Simulation summary

PBEsol gives Ag2CdSnTeS2Se (Cm) a reflectance at 589 nm of 26.25 %, a refractive index at 589 nm of 2.828, an extinction coefficient at 589 nm of 0.829, a refractive index at 193 nm of 1.830 and an extinction coefficient at 193 nm of 2.048.
PET-OMAD-S (machine-learned potential) predicts that the Ta_W⁰ defect in Ta₂NbWC₃ (R3m, #160) (28-atom simulation cell, with respect to the elemental phases) has a formation energy of -0.96 eV.
PET-OMat-S (machine-learned potential) gives Ti₄Co₃NiSi₄ (Pm, #6) a formation energy of -0.82 eV/atom.
PET-OMat-S (machine-learned potential) predicts that the Nb_Hf defect in hafnium disilicide (C2/c, #15) (on 1 of 10 sublattice sites) has a substitution energy of 0.45 eV.